Q: What does r²SCAN give for K3HgN5O11 [Pnma, #62]?
A: The mean Bader charge (K) is 0.90 e, the mean Bader charge (Hg) is 0.96 e, the mean Bader charge (N) is 0.61 e and the mean Bader charge (O) is -0.61 e.

Q: What does r2SCAN+rVV10 give for chalcopyrite cadmium germanium arsenide?
A: The mean Bader charge (Cd) is 0.55 e, the mean Bader charge (Ge) is 0.54 e and the mean Bader charge (As) is -0.55 e.

Task: estimate the r²SCAN result for Ru3ScBa4O12 [R-3m, #166].
Answer: mean Bader charge (Ba) 1.62 e, mean Bader charge (Sc) 2.09 e, mean Bader charge (Ru) 1.83 e and mean Bader charge (O) -1.17 e

Q: What does r²SCAN give for OsTaZr [Imma, #74]?
A: The mean Bader charge (Zr) is 1.52 e, the mean Bader charge (Ta) is 0.39 e and the mean Bader charge (Os) is -1.91 e.

Task: estimate the r²SCAN result for TlCO3 [R-3, #148].
Answer: mean Bader charge (Tl) 1.32 e, mean Bader charge (C) 2.35 e and mean Bader charge (O) -1.23 e

Q: What does r2SCAN+U+rVV10 give for MoKOCl4 [P2_1/c, #14]?
A: The mean Bader charge (K) is 0.89 e, the mean Bader charge (Mo) is 2.26 e, the mean Bader charge (O) is -0.76 e and the mean Bader charge (Cl) is -0.60 e.

Task: estimate the r²SCAN result for Y2Cr4Co3C3 [C2/c].
Answer: mean Bader charge (Y) 1.68 e, mean Bader charge (Cr) 0.89 e, mean Bader charge (Co) -0.72 e and mean Bader charge (C) -1.59 e

Task: estimate the r²SCAN result for Au2RhLa [C2/c, #15].
Answer: mean Bader charge (La) 1.61 e, mean Bader charge (Rh) -0.53 e and mean Bader charge (Au) -0.54 e

Task: estimate the r2SCAN+U result for Li2CrCl4 [C2/c].
Answer: mean Bader charge (Li) 0.91 e, mean Bader charge (Cr) 1.39 e and mean Bader charge (Cl) -0.80 e

Task: estimate the r2SCAN+U result for SrCaCoF6 [P-31c].
Answer: mean Bader charge (Sr) 1.74 e, mean Bader charge (Ca) 1.67 e, mean Bader charge (Co) 1.54 e and mean Bader charge (F) -0.83 e

Q: What does r²SCAN give for SrCa2Zn [Pnma]?
A: The mean Bader charge (Sr) is 1.07 e, the mean Bader charge (Ca) is 0.86 e and the mean Bader charge (Zn) is -2.79 e.

Q: What does r²SCAN give for Sr3LaCu2O8 [Amm2]?
A: The mean Bader charge (Sr) is 1.59 e, the mean Bader charge (La) is 2.12 e, the mean Bader charge (Cu) is 1.39 e and the mean Bader charge (O) is -1.21 e.

Q: What does r2SCAN+U+rVV10 give for FeMoCl6 [P-31c]?
A: The mean Bader charge (Fe) is 1.67 e, the mean Bader charge (Mo) is 1.75 e and the mean Bader charge (Cl) is -0.57 e.

Q: What does r²SCAN give for Zn4AuCu [C2/m, #12]?
A: The mean Bader charge (Cu) is -0.08 e, the mean Bader charge (Au) is -0.89 e and the mean Bader charge (Zn) is 0.24 e.

Q: What does r2SCAN+U give for MnBiO4 [Cmcm, #63]?
A: The mean Bader charge (Bi) is 2.11 e, the mean Bader charge (Mn) is 1.98 e and the mean Bader charge (O) is -1.02 e.

Q: What does r2SCAN+U give for Rb2FeIF6 [I4/mmm]?
A: The mean Bader charge (Rb) is 0.93 e, the mean Bader charge (Fe) is 2.12 e, the mean Bader charge (I) is 0.69 e and the mean Bader charge (F) is -0.78 e.

Q: What does r²SCAN give for GaRhNb14 [Cmmm, #65]?
A: The mean Bader charge (Nb) is 0.16 e, the mean Bader charge (Rh) is -1.46 e and the mean Bader charge (Ga) is -0.79 e.

Task: estimate the r²SCAN result for Cd2AgBa [Cmcm, #63].
Answer: mean Bader charge (Ba) 1.19 e, mean Bader charge (Ag) -0.61 e and mean Bader charge (Cd) -0.29 e

Task: estimate the r²SCAN result for orthorhombic MnP [Pnma].
Answer: mean Bader charge (Mn) 0.71 e and mean Bader charge (P) -0.71 e

Q: What does r²SCAN give for yttrium oxysulfate [C2/c, #15]?
A: The mean Bader charge (Y) is 2.27 e, the mean Bader charge (S) is 4.10 e and the mean Bader charge (O) is -1.44 e.

Q: What does r²SCAN give for CrLi3O4Cl [P4/nmm, #129]?
A: The mean Bader charge (Li) is 0.91 e, the mean Bader charge (Cr) is 2.21 e, the mean Bader charge (Cl) is -0.87 e and the mean Bader charge (O) is -1.02 e.

Task: estimate the r²SCAN result for Rh4NiV5 [Pmmm, #47].
Answer: mean Bader charge (V) 1.01 e, mean Bader charge (Ni) -0.75 e and mean Bader charge (Rh) -1.08 e

Task: estimate the r2SCAN+rVV10 result for LiTl2GaI4 [P2/m].
Answer: mean Bader charge (Li) 0.92 e, mean Bader charge (Tl) 0.57 e, mean Bader charge (Ga) 0.55 e and mean Bader charge (I) -0.65 e

Q: What does r²SCAN give for Ni6Zn2Al [P-62m]?
A: The mean Bader charge (Ni) is -0.40 e, the mean Bader charge (Zn) is 0.22 e and the mean Bader charge (Al) is 1.95 e.

Task: estimate the r²SCAN result for Sr3B6O11F2 [P2_1, #4].
Answer: mean Bader charge (Sr) 1.71 e, mean Bader charge (B) 2.43 e, mean Bader charge (O) -1.64 e and mean Bader charge (F) -0.86 e

Q: What does r²SCAN give for Sc4AgAl3 [Pmmm]?
A: The mean Bader charge (Sc) is 1.37 e, the mean Bader charge (Ag) is -1.52 e and the mean Bader charge (Al) is -1.32 e.

Q: What does r2SCAN+rVV10 give for Bi4CuNi2 [Cmcm, #63]?
A: The mean Bader charge (Ni) is -0.33 e, the mean Bader charge (Cu) is -0.03 e and the mean Bader charge (Bi) is 0.17 e.

Task: estimate the r2SCAN+rVV10 result for BiAuLa [C2/m, #12].
Answer: mean Bader charge (La) 1.54 e, mean Bader charge (Au) -0.87 e and mean Bader charge (Bi) -0.67 e

Q: What does r²SCAN give for Au2NaF7 [C2/c, #15]?
A: The mean Bader charge (Na) is 0.92 e, the mean Bader charge (Au) is 1.55 e and the mean Bader charge (F) is -0.58 e.

Task: estimate the r2SCAN+rVV10 result for SrCaMgCl6 [P-31c].
Answer: mean Bader charge (Sr) 1.66 e, mean Bader charge (Ca) 1.60 e, mean Bader charge (Mg) 1.74 e and mean Bader charge (Cl) -0.83 e

Task: estimate the r2SCAN+rVV10 result for K6TeBr4 [Cmcm, #63].
Answer: mean Bader charge (K) 0.82 e, mean Bader charge (Te) -1.52 e and mean Bader charge (Br) -0.85 e

Task: estimate the r²SCAN result for Ni3U3Sb4 [I-43d, #220].
Answer: mean Bader charge (U) 1.49 e, mean Bader charge (Ni) -0.62 e and mean Bader charge (Sb) -0.66 e